When LaTl2Br5 [Pnma] is calculated with hybrid DFT (HSE06), the calculated band gap is 3.8 eV.